DFT results

Within DFT (r2SCAN), cubic LiLaHfTiO₆ (space group F4̄3m) (at 10 GPa) is found to have a calculated band gap of 3.02 eV.
trigonal ordered Ga₀.₅Al₀.₅N (space group P3m1) (-3% biaxial strain in the (0001) plane) was studied in HSE06@PBE, where its calculated band gap equals 4.33 eV.
Within DFT-PBE, tetragonal KNaLi₂Se₂ (space group P4mm) (+2% biaxial strain in the (001) plane) is found to have a calculated band gap of 2.14 eV.
monoclinic RbAgAu₆S₄ (space group Cm) (+2% uniaxial strain along [010]) was studied in HSE06@PBE, where its calculated band gap equals 1.55 eV.
Within GFN1-xTB (tight binding), cubic InB₃P₄ (space group P4̄3m) (+2.4% uniaxial strain along [111]) is found to have a calculated band gap of 0.00 eV.
Within PBEsol0, trigonal In₆SbAs₂P₃ (space group P31m) (-1% biaxial strain in the (0001) plane) is found to have a calculated band gap of 1.03 eV.
monoclinic CuF2 (space group P21/c) (-3% uniaxial strain along [001]) was studied in DFT (r2SCAN) (remark: not the ground state), where its calculated band gap equals 0.74 eV.
HfZrO4 (space group P-4m2) (+2.4% biaxial strain in the (001) plane) was studied in PW91, where its calculated band gap equals 3.82 eV.
When Al0.25Ga0.75N (alloy, amorphous) is measured, the optical gap is 4.1 eV (film, from transmission cutoff near 300 nm, UV-visible transmission). trigonal ordered Al₀.₂₅Ga₀.₇₅N (space group P3m1) was studied in GW (G0W0@PBE), where its calculated band gap equals 3.61 eV.
In experiments on unstrained Nb2InC (P63/mmc), the band gap is 0 eV (a metal, no gap). Nb2InC (space group P63/mmc) (on the lattice of Hf2InC) was studied in DFT-PBE, where its calculated band gap equals 0.00 eV.
2H delafossite CuAlO₂ was studied in GW (G0W0@PBEsol), where its calculated band gap equals 3.08 eV.
Ba2ZnH6 (space group I4/mmm) was studied in DFT (r2SCAN), where its calculated band gap equals 2.10 eV.
GaB2Al3P6 (space group P31m) was studied in HSE06@PBE, where its calculated band gap equals 1.68 eV.
Within DFT-PBEsol, rhombohedral NbBSi₂ (space group R3m) is found to have a calculated band gap of 0.00 eV.
Within hybrid DFT (HSE06), a two-dimensional structure of InSb₃Te₆ is found to have a calculated band gap of 0.68 eV.
tetragonal Mo₂Fe₂N (space group P4/mmm) was studied in DFT-PBEsol, where its calculated band gap equals 0.00 eV.
trigonal VTa₂C₃ (space group P3̄m1) was studied in DFT (r2SCAN), where its calculated band gap equals 0.00 eV.
Within AM05, orthorhombic NaAlTe₂ (space group Amm2) is found to have a calculated band gap of 0.00 eV.
Within DFT (LDA), rhombohedral AuO₂ (space group R3̄m) is found to have a calculated band gap of 0.00 eV.
Within r2SCAN+rVV10, monoclinic TiTaAg₂ (space group P2/m) is found to have a calculated band gap of 0.00 eV.
Within DFT-PBEsol, monoclinic PbGeSi₂O₈ (space group C2/m) is found to have a calculated band gap of 1.29 eV.
Within HSE06@PBE, a two-dimensional structure of ordered W₀.₅Mo₀.₅Se₂ is found to have a calculated band gap of 2.02 eV.
Within HSE06@PBE, hexagonal ordered In₀.₅Ga₀.₅S (space group P6̄m2) is found to have a calculated band gap of 1.75 eV.
When unstrained SiO2 (phase not stated) is measured, the band gap is 9.0 eV (indirect). alpha-cristobalite SiO₂ (+1% biaxial strain in the (100) plane) was studied in HSE06@PBE, where its calculated band gap equals 7.38 eV.
As measured, unstrained Cu2O (Pn-3m) has a band gap of 2.1 eV (298 K). cuprite Cu₂O (+1.5% uniaxial strain along [110]) was studied in DFT-PBEsol, where its calculated band gap equals 0.51 eV.
trigonal ordered ZnS₀.₅Se₀.₅ (space group P3m1) was studied in GLLB-SC, where its calculated band gap equals 2.69 eV.
Within HSE06@PBE, SnGeSe2 (space group Cmc21) (+2.4% biaxial strain in the (100) plane, other dimensions held) is found to have a calculated band gap of 0.56 eV.
When ZrSSe (P-3m1) is measured, the band gap is 1.46 eV (single crystal, n-type, approximate). trigonal ZrSSe (space group P3m1) was studied in GW (G0W0@PBE), where its calculated band gap equals 1.09 eV.
In experiments on unstrained RbBr (rocksalt, Fm-3m), the band gap is 7.4 eV. Within HSE06@PBE, cubic RbBr (space group Pm3̄m) (+2% biaxial strain in the (001) plane, other dimensions held) is found to have a calculated band gap of 5.41 eV.
tetragonal PbCaHf₂O₆ (space group P4/mmm) was studied in DFT (LDA), where its calculated band gap equals 3.03 eV.
Within DFT (LDA), rhombohedral CaSnNP (space group R3m) is found to have a calculated band gap of 0.00 eV.
tetragonal Na₂CdSnS₄ (space group I4̄2m) was studied in vdW-DF-cx, where its calculated band gap equals 1.97 eV.